Simulation summary

| compound | space group | system | method | remark | work function Φ [eV] |
|---|---|---|---|---|---|
| Y2PtSi | P21/m | (001) surface, 7.3 Å film | HSE06 hybrid DFT | doubtful | 2.52 |
| CoGa2 | I4/mmm | (100) surface, 5.9 Å film | r²SCAN+rVV10 | - | 4.64 |